DFT results

[GGA-PBE] hexagonal LuIr3Ge2 [P6/mmm]: volume = 17.2 Å³/atom
[r2SCAN+U] La2FeCrO6 [P21/c]: volume = 12.0 Å³/atom